Calculated properties

## PtAuIn4 [R-3m, rhombohedral], neutral Au-on-Pt antisite defect, pure-element reservoirs, 24-atom supercell
PET-OMat-S (machine-learned potential) results
energy of formation: 0.69 eV

## tetradymite-type Sb2SeTe2, neutral missing Se atom, (0001) biaxial strain ε = +2%, 35-atom cell, relative to the pure elements
PBE+D3(BJ) results
remark: doubtful
energy of formation: 2.01 eV